First-principles data

Task: estimate the WC result for AuI<sub>2</sub>In [C2/m].
Answer: computed lowest direct bandgap 1.200 eV

Task: estimate the DFT (PBEsol) result for Ag<sub>4</sub>AlY [F-43m] (keeping the YAg<sub>4</sub>In lattice) (remark: doubtful: the average over energy may be far from the value at the Fermi level itself, and can even change the other way).
Answer: DOS within ~0.2 eV of E<sub>F</sub> 0.179 states/eV per atom

Task: estimate the r²SCAN+D3(BJ) result for Al<sub>4</sub>S<sub>4</sub>SeTe [Cm] ((100) in-plane biaxial strain of -3%).
Answer: strain-induced change in total energy 20.82 meV per atom and average in-plane stress (σ<sub>xx</sub> + σ<sub>yy</sub>)/2 (tensile > 0) -5.025 GPa

Task: estimate the DFT-LDA result for TiAuAl [P-62m].
Answer: atomic volume 15.9 Å^3/atom

Q: What does BLYP give for Al<sub>3</sub>IrMo<sub>3</sub>Ru [P3m1]?
A: The DOS within ~0.2 eV of E<sub>F</sub> is 0.456 states/eV per atom.

Q: What does HSE06 hybrid DFT give for In3AlN3As [Pm]?
A: The computed energy gap is 0.00 eV.

Task: estimate the HSE06 hybrid DFT result for TaCu2In [Fm-3m] (+1% biaxial strain in the (110) plane).
Answer: computed energy gap 0.00 eV

Task: estimate the r2SCAN meta-GGA result for AgSc<sub>2</sub>Zr<sub>2</sub> [I4/mmm].
Answer: ρλ along the c-axis 15.42 10⁻¹⁶ Ω m²